DFT results

cubic TiCoSb(100)/cubic GaAs(100) stack, lattice match 2 by r2SCAN+rVV10 → W_sep 2.59 J m-2, d_min (film–substrate) 2.32 angstrom, interface dipole potential -0.606 eV
tetragonal CuAl2(101)/tetragonal AgInSe2(101) stack by r2SCAN+rVV10 (remark: this method failed a lab check: work of separation) → W_sep 1.16 J m-2
Fd-3m MgCu2(100) on Fm-3m TiN(100) by r2SCAN+rVV10 → W_sep 1.87 J m-2, d_min (film–substrate) 1.89 angstrom, ΔΦ (MgCu2 relative to TiN) 1.47 eV
P21/m MoTe2(001) on I4/mcm Co2B(110) by r2SCAN+rVV10 → W_sep 1.75 J m-2, d_min (film–substrate) 2.50 angstrom, ΔΦ (MoTe2 relative to Co2B) -0.110 eV
cubic Mg2Ge(111)/orthorhombic Sb2Se3(100) stack by r2SCAN+rVV10 → W_sep 0.453 J m-2, d_min (film–substrate) 2.59 angstrom, interface dipole potential -0.800 eV
cubic Ir(110)/trigonal Te(10-10) stack by r2SCAN+rVV10 (remark: this method failed a lab check: work of separation) → W_sep 2.97 J m-2
Fm-3m Cu(100) on Fm-3m LiBr(100) by r2SCAN+rVV10 (remark: this method failed a lab check: work of separation) → W_sep 0.457 J m-2
monoclinic BaBiO3(20-1)/trigonal PtS2(0001) stack by r2SCAN+rVV10 → W_sep 0.350 J m-2, d_min (film–substrate) 3.11 angstrom, interface dipole potential -1.61 eV